Computed values

HSE gives interstitial F in rhombohedral BaTiO3 in R3m (with the pure elements as reservoirs) (remark: a lower state may be missing; not checked against measurements) a formation energy with Fermi level in mid gap of -0.44 eV, a most stable charge with Fermi level in mid gap of 1 e, a formation energy with Fermi level at valence band top (charge +1) of -2.58 eV and a formation energy with Fermi level at valence band top (charge -1) of 3.03 eV.
r²SCAN on r²SCAN+rVV10 geometries gives the reaction Si-CH3 + H2 → Si-H + CH4 of one molecule with one Si-CH3 bond in Si27C18O45H54 model of organosilicate glass (SiCOH) with a methyl-to-silicon ratio of 2:3 (at one 1.84 Å bond picked as typical, with the attacked Si bonded to 3 O and 1 C, and the leaving C to 3 H and 1 Si at angles of 110°, 110° and 111° to the bond) (remark: the same calculation in r2SCAN+rVV10 missed its lab check on reaction energies; the glass is a bond-switching model) a reaction energy (from the free gas and the empty glass, with the by-product removed to the gas, negative if favourable) of -0.15 eV.
DD-r²SCAN gives V_Si in sinoite (Si2N2O) (net spin 1 μB at charge -1 and 0 μB at charge -2, in a metastable form at charge -2) (remark: one charge is never the lowest (negative U); from an extrapolated curve; such barriers missed their lab check, and real ones can be far lower) a classical capture barrier from the configuration-coordinate curves (hole capture at charge -2) of 1.25 eV.
r²SCAN-D4/SMD//B3LYP-D4 gives the aqueous cleavage of the Si-N bond of Si(NH2)3-NH2 (a cluster model of silicon nitride) by water (helped by acetic acid) (3 further explicit waters, etchant at 1 mol/L, associative path) (remark: this method missed its lab check; the change with temperature is unreliable; ωB97M-V's Si-N barriers are far below those from measured etch rates) a log10 of the Eyring rate per bond in s⁻¹ (80 °C, 1 mol/L of etchant) of 7.5.
r²SCAN+rVV10 gives Ti-site co-substituted α-PbO2-type TiO2 (1 Y + 1 Sb, 8-f.u. cell) (lowest arrangement found, stress-free, space group C2) (remark: not checked against measurements; the α-PbO2-type cell's phonons weren't tested) a mean bond length of Ti of 1.932 Å, an effective coordination number of Ti of 5.3, a mean bond length of Sb of 2.013 Å, an effective coordination number of Sb of 5.9, a mean bond length of Y of 2.215 Å and an effective coordination number of Y of 5.8.
r²SCAN (VASP) predicts that Na interstitial at the (111) ISF in InSb in F-43m, No. 216 (charge +1) (remark: not checked against measurements; uncertain by about 0.005 eV from the potential step across the fault) has a segregation energy (on the lowest site in the fault, negative if bound, from the side of the polar fault on which the guest's energy is lower) of -0.217 eV.
r²SCAN+rVV10 predicts that a fluorine-covered rutile SnO2(110) slab with 4.7 atop and 4.7 bridge-site F atoms per nm² (1.29 nm² cell) (remark: sensitive to the slab's thickness) has a highest occupied level of the slab's upper half (relative to vacuum) of -9.94 eV and a lowest unoccupied level of the slab's upper half (relative to vacuum) of -7.77 eV.
rev-vdW-DF2//r²SCAN+rVV10 gives the etch step (*O)TiF3 + HF(g) → *OH + TiF4(g) (HF breaking the last Ti-O back bond; once the site has reacted with 2 HF; Ti in place of the reacting Si atom; the site also has a dative bond to *OH) on α-cristobalite SiO2(101) slab terminated by 4.9 single Si–OH groups per nm² of surface (1.63 nm² cell) (remark: r2SCAN+rVV10 missed its lab check on barriers; a better way to the gas may need less; a higher saddle may lie on the way) an overall barrier (largest rise from any state to a later one, desorption included) of 0.89 eV.
ωB97M-V//ωB97X-D3(BJ) predicts that the gas-phase dissociative electron attachment e⁻ + SnH2(NH3) → SnH2⁻ + NH3 (remark: not checked against measurements) has a thermochemical threshold energy at 0 K of -0.34 eV.
rev-vdW-DF2//r²SCAN+rVV10 gives the reaction Hf* + 4 F* + HBr(g) → Hf vacancy + HfF3Br(g) + HF(g) at a top Hf atom (originally bonded to 6 F) on amorphous form of HfOF2 (1.39 nm² cell) (remark: r2SCAN+rVV10 missed its lab check on which materials etch; one site of one small amorphous model) an overall reaction energy per atom removed of 2.47 eV.
GGA-PBEsol predicts that Hf2Ga in I4/mcm, No. 140 (r2SCAN structure) has a mean Fermi velocity of 4.04 ×10⁵ m/s.
r²SCAN gives a Ga atom (neighbours O at 1.80, 1.86, 1.87 and 1.87 Å; nearest metal Ga at 2.99 Å; 2.43 Å from the defect) at interstitial H (charge +1; as a hydroxyl; nearest metals Ga at 2.4 Å, Ga at 2.4 Å, Ga at 2.7 Å, Ga at 2.7 Å and Ga at 2.7 Å) in amorphous Ga2O3 (remark: such values missed their lab check; a learned potential made the glass) a quadrupole coupling C_Q of ⁷¹Ga of 13.2 MHz and a field-gradient asymmetry η of 0.44.